Calculated properties

With r²SCAN, we obtain for layered hexagonal (held flat) ZnO with Na on 25% of the cation sites and Al on 25% of the cation sites (stress-free, one quasi-random Zn24Na12Al12O48 cell) (remark: not checked against measurements) a lattice constant a of 3.493 Å and a lattice constant c of 4.295 Å.

With r²SCAN+rVV10, we obtain for a loss peak (mostly the C-H stretch of CH3 bonded to N; the higher in wavenumber of 2 such) in the infrared difference spectrum (after less before, reacting groups only, field normal to the surface, 20 cm-1 line width) of the step NMe2* → MeN=CH2* + H* (earlier: NMe2 is adsorbed alone) on bare Mo(110) (1.1 nm² cell) (remark: such values missed their lab check in r2SCAN+rVV10; the product may have lower forms) a harmonic wavenumber of 2981 cm-1.

With ωB97M-V/C-PCM//B3LYP-D4 with no outer waters and a literature proton hydration energy, we obtain for the aqueous speciation reaction [As(C2O4)(OH)] + H2O = [As(C2O4)(OH)2]^- + H^+ (ligand, in any protonation state: oxalate) (remark: the same calculation in ωB97M-V/SMD missed its lab check) a pKa at 25 °C of -0.9.

With r²SCAN+rVV10, we obtain for the etch step *NbCl3 + *Cl → NbCl4(g) (the Nb is an adatom, and takes Cl from the terrace) on Cl-covered Nb(110) (3.3 Cl atoms per nm² on the terrace) (1.23 nm² surface cell) (remark: the saddle may be that of another motion) a zero-point correction to the activation barrier of -0.01 eV.

With rev-vdW-DF2//r²SCAN+rVV10, we obtain for the reaction SnH2* → SnH* + H* (decomposition of an adsorbed fragment; the group's H moves to a surface Ge atom that is bonded to its site) bridging neighbouring atoms of two dimers in one row (Si and Si) on otherwise clean 2×1 surface of fully strained Si0.5Ge0.5(001) on Si, in-plane strain −2.0% (2.36 nm² surface cell) (remark: not checked against measurements; a state with two lone dangling bonds may have a lower, spin-polarized form; one random arrangement of the alloy) a reaction energy of -0.17 eV.

Calculations on the gas-phase oxidative addition Rh(EtCp) + H2O → RhH(EtCp)(OH) with transition-state theory with Eckart tunneling on PW6B95-D3(BJ)//ωB97X-D3(BJ) (remark: the same calculation in ωB97M-V missed its lab check on rates; needs a change of spin, so may be far slower; another path, which needs no crossing of spins, may set the rate; may be far slower at low pressure) yield a log10 of the rate constant in cm³ molecule⁻¹ s⁻¹ (100 °C, singlet path, high-pressure limit) of -18.3, a log10 of the rate constant in cm³ molecule⁻¹ s⁻¹ (200 °C, singlet path, high-pressure limit) of -17.5, a log10 of the rate constant in cm³ molecule⁻¹ s⁻¹ (300 °C, singlet path, high-pressure limit) of -16.9 and a log10 of the rate constant in cm³ molecule⁻¹ s⁻¹ (400 °C, singlet path, high-pressure limit) of -16.4.

With PBE0-D3(BJ)/SMD//B3LYP-D4, we obtain for the aqueous cleavage of the Si-O bond of Si(OSiH3)(OH)2-OSiH3 (a cluster model of SiO2) by water (2 further explicit waters, in pure water, associative path) (remark: this method missed its lab check; the change with temperature is unreliable) a log10 of the Eyring rate per bond in s⁻¹ (80 °C, in pure water) of -1.6 and a log10 of the Eyring rate per bond in s⁻¹ (160 °C, in pure water) of -0.9.

With HSE06//r²SCAN+rVV10, we obtain for the reaction HI(g) → I(surface) + 1/2 H2(g) on InP (110) surface, bare before adsorption, with 5.4 × 10¹⁴ I atoms/cm² adsorbed (1.47 nm² surface cell) (remark: r2SCAN+rVV10 missed its lab check on metals; a rebuilt layer, which a real surface needn't reach) a mean reaction energy (from zero up to this coverage) of -1.03 eV.

Calculations on WZ ZnO(0001) between W-terminated WN(0001) plates with no voltage across them (8 cation planes thick, NiAs-type WN strained to fit the film, single domain) with HSE06 band edges on the r²SCAN+rVV10 line-up (remark: this method missed its lab check; an interface reacted; carriers spilled into the film in r2SCAN+rVV10, so barriers and fields reflect a pinned band edge, not the interface) yield an electron barrier (interface that the polarization points away from) of 0.66 eV, an electron barrier (interface that the polarization points toward) of -0.89 eV, a hole barrier (interface that the polarization points away from) of 1.90 eV and a hole barrier (interface that the polarization points toward) of 3.45 eV.

With HSE06 ΔSCF on r²SCAN+rVV10 geometries, we obtain for an F atom (bonded to As of the surface) of reacted XeF2 (split into Xe (with no bond to the surface), F (on Ga) and F (on As)) on clean In0.5Ga0.5As(110) (surface coverage 0.69 nm⁻²) (remark: not checked against measurements; the alloy is an ordered stand-in; other products may be lower) a core-level F 1s binding-energy shift (relative to F bonded to Xe in gaseous XeF2) of -2.05 eV.

Calculations on the surface reaction CoI(ads) → Co(ads) + I(ads) on Co(0001) with harmonic transition-state theory on rev-vdW-DF2 (remark: this method missed its lab check on barriers) yield a log10 of the forward rate constant in s⁻¹ (200 °C) of 11.5, a log10 of the forward rate constant in s⁻¹ (300 °C) of 11.6, a log10 of the forward rate constant in s⁻¹ (400 °C) of 11.7 and a log10 of the backward rate constant in s⁻¹ (300 °C, per site at unit coverages) of 10.7.

Calculations on the aqueous cleavage of the Si-Si bond of SiF-Si at a corner of a ten-atom cage cut from silicon and capped with H, as on a (111) face (a cluster model of silicon) by HF with H3O⁺ (microsolvated by 3 additional H2O, c(preassociated etchant) = 1 mol/L, associative path) with ωB97M-V/C-PCM//B3LYP-D4 (remark: this method missed its lab check; the change with temperature is unreliable) yield a log10 of the Eyring rate per bond in s⁻¹ (80 °C, 1 mol/L of preassociated etchant) of -10.2.

Calculations on the Mn_Hf defect in ordered Hf0.5Zr0.5O2 [Pc, No. 7] (polar orthorhombic phase, Hf and Zr in alternate (001) planes, charge -2, spin 5/2, about C1 symmetry, nucleus: Mn with 6 O at 2.09 to 2.34 Å, part of the defect and with the most spin) with DD-PBE0 on HSE06 geometries (remark: not checked against measurements; the sign means little, as η is near 1) yield a quadrupole coupling eQVzz/h of ⁵⁵Mn of -24.0 MHz.

Calculations on an In dangling bond (backed by two As and one O) near the interface of Al2O3 on In-terminated InAs(001) (0.7 Å into the InAs from interface 2, the lower cation-terminated (001) face of InAs against Al2O3, total charge 0, reaction: In• + NH3 → In-NH2 + H) with HSE06 (remark: one path at one site in one model; the released atom ends up bonded, not free; more than one step, with one saddle converged; a carrier stays in the bands, so the reacting atoms have another charge; not checked against measurements) yield a forward barrier of 2.24 eV and a reverse barrier of 1.00 eV.

With r²SCAN, we obtain for Ge on Y's site next to a vacancy of O in cubic Y2O3 [Ia-3] (charge +1, on the Y site with 6 O at 2.25 to 2.33 Å, atom: Y with 5 O at 2.19 to 2.28 Å, 2.4 Å from the defect) a Bader charge of Y (ground state) of 2.14 e and a change in the Bader charge of Y (from the perfect crystal) of -0.06 e.

Calculations on the Sc_Si defect in 3C-silicon carbide [F-43m, No. 216] (total spin moment of 0 μB in the +1 charge state and 1 μB in the 0 charge state) with HISS (remark: the spin is unsure; may be a broken-symmetry spin state; such values missed their lab check) yield an emission width at 0 K (electron capture at charge +1) of 0.43 eV.